Simulation summary

Ti2NiCoO6 (R3)
functional: r²SCAN
remark: not the ground state
largest normal-mode wavenumber at the simulation cell's Brillouin-zone center: 688.7 1/cm
max. atomic spin moment ms: 2.515 μ_B
mixing energy relative to NiTiO3 and CoTiO3 in the R-3 structure: 3.098 meV atom⁻¹

AlInPSb(11-20) (P3m1), 4.3 Å thin film
functional: PBE
CBM depth below vacuum: 3.73 eV